compound & space group & functional & volume [Å³/atom] \\
\hline
cubic FeTh$_8$Ru$_7$Te$_8$ & F$\bar{4}$3m, no. 216 & r²SCAN+rVV10 & 24.3 \\
Ni9CuZn8TlTe2 & I-4m2 & r²SCAN & 14.4 \\